Relaxed structures from a DFT study of the aqueous cleavage of the In-O bond of In(OH)F(H2O)-OIn(OH)2(H2O) (a cluster model of In2O3) by HF; 3 further explicit waters

They can include metastable forms and fragments. Learned potentials proposed many of the starting structures.

The products' complex (2 F, 14 H, 2 In and 9 O atoms, singlet), relaxed in B3LYP-D4 in a continuum of water:
27
pbc="F F F"
O -1.725 -1.415 3.607
In -1.156 -0.67 1.764
O 0.977 -0.642 1.94
O -1.184 1.388 1.323
O -1.15 -1.864 0.037
In 1.231 0.895 -1.801
O 2.079 0.748 0.211
O -0.759 1.573 -1.15
F 1.969 2.824 -1.897
F 0.665 0.855 -3.785
O 0.638 -1.22 -1.612
O -3.541 -0.623 1.453
O 3.251 0.023 -2.468
H -0.931 -1.535 4.15
H 1.595 0.135 0.948
H 1.387 -1.806 -1.424
H -2.053 1.767 1.522
H 2.226 1.616 0.618
H -1.478 1.095 -1.593
H -0.951 1.508 -0.121
H -2.025 -1.906 -0.375
H -0.116 -1.469 -0.929
H 1.346 -1.538 1.918
H -4.004 -0.226 2.209
H -3.805 -0.087 0.687
H 3.985 0.266 -1.877
H 3.528 0.307 -3.356

The reactants' complex (2 F, 14 H, 2 In and 9 O atoms, singlet), relaxed in B3LYP-D4 in a continuum of water:
27
pbc="F F F"
O -2.331 -1.595 2.761
In -1.302 -0.344 1.512
O 2.176 0.839 0.977
O -1.489 1.72 1.297
O 0.1 -1.134 0.114
In 1.398 0.285 -0.902
O 0.543 0.05 2.785
O -0.223 1.847 -0.983
F 2.655 1.358 -2.136
F -1.95 0.393 -2.325
O 0.363 -0.553 -2.745
O -2.796 -0.638 -0.17
O 2.85 -1.474 -1.166
H -1.903 -1.604 3.631
H 2.352 1.79 1.018
H -0.599 -0.24 -2.699
H -1.047 2.171 2.033
H 1.253 0.385 2.112
H -0.942 1.455 -1.551
H -0.665 1.919 -0.073
H -0.339 -1.723 -0.518
H 0.726 -0.21 -3.577
H 0.906 -0.754 3.189
H -3.679 -0.28 0.016
H -2.491 -0.219 -1.044
H 3.778 -1.238 -1
H 2.657 -2.207 -0.556
